| Crystal | Space group | System | Method | Remark | Result |
|---|---|---|---|---|---|
| tetragonal MnCoAl₂(1 1 2) slab | #139 | - | r2SCAN | - | surface energy per unit area 1.71 J/m2 |
| orthorhombic Hf₂Pd₃P₃(0 0 1) slab | #62 | - | r2SCAN | - | vacuum work function 4.63 eV |
| monoclinic rubidium ditungstate | #14 | - | AMSET without the carriers' screening of phonons (r²SCAN's bands fitted to HSE06's, with spin-orbit coupling) | - | polar optical phonon (POP) fraction of intrinsic electron scattering at 900 K 95 %; AMSET n-type PF_best/PF_worst at 900 K and the optimal doping for the best axis 1000; maximum n-type power factor along the best axis at 900 K (AMSET) 8.1 μW/(cm K²); electron conductivity σn at 900 K (10¹⁹ electrons/cm³, AMSET) 1 S/cm; μe (n = 10¹⁹ cm⁻³, 900 K, AMSET) 1 cm² V⁻¹ s⁻¹ |
| NaTaN2 | I-42d | - | MPB, on r²SCAN with the gap of HSE06 | - | lower wavelength bound of a waveguide's anomalous-dispersion regime 733 nm |
| rhombohedral ordered Hg₀.₂Zn₀.₈Se | #160 | - | phonons at Γ and the response to a field (r²SCAN+rVV10) | - | static dielectric constant εs (AMSET input) 11.7; effective polar-mode energy Epo 18 meV |
| β-VTeO₄ | - | temperature: 300 | Boltzmann equation in PET-OMat, on a structure that the potential relaxed and DFT didn't | without scattering by spins | orientationally averaged κph at room temperature from the BTE with MLIP force constants 2.47 W/m·K; lattice thermal conductivity along the most conductive direction at room temperature from the Boltzmann transport equation with a machine-learned potential 3.72 W/m·K; phonon thermal conductivity κph in the direction where it is lowest, from the Boltzmann equation with an ML potential at room temperature 1.24 W/m·K; ratio of κL along the most conductive direction to that along the least conductive at room temperature (Boltzmann transport, ML interatomic potential) 3.00; average lattice thermal conductivity without isotope scattering at room temperature from the Boltzmann transport equation with a machine-learned interatomic potential 2.48 W/m·K; lattice thermal conductivity along the a axis at room temperature from the Boltzmann transport equation with a machine learning interatomic potential 1.28 W/m·K |
| gamma''-NbNi3 | I4/mmm | (001) surface, no spin | r2SCAN | - | surface energy per unit area 2.61 J/m2 |
| tetragonal TiVFe₆(1 0 0) slab | #123 | - | r2SCAN | - | surface energy per unit area 2.45 J/m2 |
| C14Cl2F8 | P21/c | - | r²SCAN+D4 | - | shear modulus 5 GPa; Young's modulus (Y) 14 GPa |
| monoclinic SrFe₂(SeO₃)₄ | #10 | - | r²SCAN+U | - | V/N 14.5 Å³ per atom |
| monoclinic Hg₃SeS₂ | #9 | temperature: 300 | HSE06 | - | four-phonon scattering rate normalized to the total rate for heat-carrying phonons at room temperature (BTE at the HSE06 level) 45.0 %; thermal-conductivity-weighted median phonon mean free path at room temperature from HSE06 BTE calculations 15.2 nm |
| orthorhombic ZrGeTe₄ | #36 | temperature: 300 | Boltzmann equation in the hybrid HSE06+D3 | relaxed again to a volume 10% smaller than its try's | average lattice thermal conductivity at room temperature from the Boltzmann transport equation (HSE06) 3.99 W/m·K; smallest eigenvalue of κ_lat (HSE06, phonon BTE, T = 300 K) 1.772 W/m·K; κL,max/κL,min at room temperature (HSE06, BTE) 3.96; average fractional linewidth Γ/ω at room temperature from the HSE06 phonon BTE 1.11 %; ratio of coherences' conductivity κC to total lattice thermal conductivity at room temperature (Boltzmann equation, HSE06) 1.72 % |
| orthorhombic PbGa₂O₅ | #63 | - | r²SCANh | - | net magnetization 0.00 μB/atom |
| zinc-blende AlAs | F-43m | temperature: 600 | r2SCAN | - | largest eigenvalue of κ_lat (r2SCAN, phonon BTE, T = 600 K) 40.67 W/m·K; isotopically pure average lattice thermal conductivity at 600 K (r2SCAN, BTE) 40.67 W/m·K; 4ph scattering rate Γ_4ph normalised by the total rate for heat-carrying modes at 600 K (BTE with r2SCAN force constants) 29.0 %; thermal-conductivity-weighted median phonon mean free path at 600 K from r2SCAN BTE calculations 156.5 nm; r2SCAN-BTE κl ∥ a at 600 K 40.67 W/m·K; phonon thermal conductivity along b at 600 K from r²SCAN Boltzmann transport calculations 40.67 W/m·K |
| orthorhombic PbCd₂O₄ | #74 | temperature: 300, grain: 20, mass of: O, mass: 27.7 | Boltzmann equation in the hybrid HSE06, with O's mass set to 27.7 | - | κC/(κP + κC) at room temperature (phonon BTE, HSE06, mass substitution on one element) 4.00 %; four-phonon scattering fraction for heat-carrying phonons at room temperature (BTE, HSE06, one element's mass changed) 7.0 %; Λ50% of κL accumulation (300 K, BTE, HSE06, one element's mass changed) 101.7 nm; κL along a at room temperature (HSE06 BTE, one element's mass changed) 7.18 W/m·K; BTE-calculated LTC along the b axis at room temperature using the HSE06 hybrid functional with one element assigned a different mass 8.75 W/m·K; HSE06 phonon thermal conductivity in the c direction at room temperature from the Boltzmann transport equation with the mass of one atomic species changed 7.61 W/m·K |
| monoclinic SnTe₅(1 1 -1) slab | #10 | - | r2SCAN | - | vacuum work function 4.89 eV |